Calculated properties

gas-phase reaction SiI3OCH3 → SiIOCH3 + I2
functional: rev-vdW-DF2//PBE0-D3(BJ)
remark: not checked against measurements
reaction enthalpy ΔrH at T = 298 K: 243.4 kJ/mol